First-principles data

Crystal, Case, Functional, Remark, Log10 of the uptake rate on Mo(110) over that on Si3N4 (150 °C), Log10 of the uptake rate on Mo(110) over that on Si3N4 (250 °C), Log10 of the uptake rate on Mo(110) over that on Si3N4 (350 °C)
bare Mo(110) versus amorphous Si3N4 with 4.3 NH2 and 4.3 NH per nm², "initial uptake of bis(acetylacetonato)dioxomolybdenum after the inhibitor acetylacetone (enol) (100 Pa; a layer with a one-molecule gap in each cell wherever it stays), precursor at 10 Pa", transition-state theory on r2SCAN+rVV10 (no better than guessing on published processes), "this method missed its lab check on sticking probabilities; first steps on ideal surfaces, not a film's selectivity; one patch of a glass that a learned potential made; the slab has a lower form; this approach missed its lab check on selectivity; uptake on Mo(110) may be too high; uptake on Si3N4 may be too low", 1.2, 2.2, 3.0